Calculated properties

Crystal  Space group  System  Method  Remark  Result
Br/Cu(110) with 8.4 Br atoms nm⁻² adsorbed on the originally clean surface  -  removal of one surface atom as Cu(g), surface unit cell of 0.72 nm²  rev-vdW-DF2//r²SCAN+rVV10  not checked against measurements; an upper bound  E_removal (easiest site found, any ligands from the surface) 3.65 eV
gaseous WO(OMe)  -  name: methoxooxotungsten  ωB97X-D3(BJ)  -  zero-point energy correction 1.209 eV; lowest harmonic vibrational wavenumber 41 1/cm; maximum harmonic wavenumber ν̃_max 3128 1/cm
AuAl  P21/m  Al vacancy, site of multiplicity 2 and symmetry m, lowest such form found, cell with β = 92°  PBEsol + dilute-defect thermodynamics with r²SCAN vibrations  the same calculation in r2SCAN missed its lab check on diffusion in compounds  lg cd at thermal equilibrium, 400 °C, stoichiometric material, cd per lattice site -6.8; log10 ceq (per lattice site) at 400 °C, Al-rich by 0.2 at.% -8.9; log10 ceq (per lattice site) at 400 °C, Au-rich by 0.2 at.% -4.7
cubic boron monoarsenide  F-43m, No. 216  Co-on-B substitution, minimum-energy configuration at every charge state  HSE06 hybrid DFT  not checked against measurements  (−/0) CTL above the VBM 0.34 eV; dε(0/-1)/dP, referenced to the VBM 7 meV/GPa; shift per unit pressure of the (0/-1) trap depth measured from the conduction band edge, EC − ET -14 meV/GPa
I2 adsorbed on Si-terminated CoSi2(111)  -  -  RPBE//rev-vdW-DF2  the same calculation in rev-vdW-DF2 missed its lab check; some starts fell apart, so it may be short-lived  adsorption energy (negative values indicate binding) -0.55 eV; formation energy ΔEf with respect to gaseous HI and H2 -0.47 eV
fluorine-doped silicate glass (SiOF) with 7 at% F (Si36F8O68 supercell)  -  one Kr atom, at the bottleneck of one simulation cell, within a ring of 7 Si and 7 O, centered 2.02 Å from the nearest atom of the unperturbed glass, shortest contact Kr···O 2.79 Å  r²SCAN+rVV10  the glass is a bond-switching model  jump distance 5.3 Å; maximum host-atom displacement between the endpoints of the migration step 0.4 Å; single-hop migration barrier from the shallower site (coarser settings) 0.40 eV; Em of that single hop from its lower-energy site (coarser settings) 1.53 eV
O-terminated TiN(111) with 1 ML O on the sites of the next N layer and H on 1/3 of the O atoms  -  pentakis(dimethylamido)tantalum adsorbed, 0.93 nm² surface unit cell  optB88-vdW//r²SCAN+rVV10  not checked against measurements  molecular E_ads, negative for exothermic adsorption -1.34 eV
bare (110) face of tungsten  -  reaction MoCl5 → MoCl4* + Cl* at a full inhibitor layer of pyrrole (bound by pyrrole → C4H4N* + ½ H2; 4.7 per nm²), less one molecule per cell,, 1.48 nm² supercell, gas pressure 10 Pa  transition-state theory on optB88-vdW//r²SCAN+rVV10  not checked against measurements; from a constrained structure, not a true saddle; the product can fall back, so it assumes a further step that takes 1 s; with estimated vibrations  log₁₀ of the net reaction rate per surface site (s⁻¹) at 250 °C, side reactions ignored 3.7; log₁₀ of the net reaction rate per surface site (s⁻¹) at 400 °C, side reactions ignored 0.0; log₁₀ of the net reaction rate per surface site (s⁻¹) at 550 °C, side reactions ignored -2.5